DFT-r2SCAN run on amorphous La0.6P0.4O1.16N0.5 on 4H-SiC (remark: a learned potential made the glass) finished: insulator density = 4.95 g/cc, optical dielectric constant of the insulator = 3.90
r2SCAN with HSE06 band edges run on rhodium silicide contact on indium arsenide (100) (remark: this method failed a lab check: a barrier's change between two contacts on one III–V crystal; this method failed a lab check: a barrier's change between two nitrides or other such compounds on Si or Ge) finished: n-type SBH = -0.334 eV, p-type SBH = 0.583 eV